DFT results

When Co₃IrSi₂ [Pmc2₁] is calculated with r²SCAN, the unit-cell parameter a is 3.732 Å, the b-axis length is 6.977 Å and the c-axis lattice parameter is 5.265 Å.

When Sc2Ru3In [Cmmm] is calculated with r²SCAN, the unit-cell parameter a is 4.444 Å, the b-axis length is 13.52 Å, the c-axis lattice parameter is 3.258 Å, the ρ is 8.620 g/cc, the mean nearest-neighbor separation is 2.755 Å and the shortest interatomic contact is 2.755 Å.

We ran r²SCAN on Hf8Al2C3N3 [P-3m1] and found that its unit-cell parameter a is 3.247 Å and its c-axis lattice parameter is 24.68 Å.

We ran r²SCAN on Hf substituting for Cu in B2 PdCu [Pm-3m] (1 in 16) and found that its unit-cell parameter a is 3.001 Å, its avg. dopant–NN distance (8 neighbors) is 2.640 Å and its relative variation of the volume per atom is 1.815 %.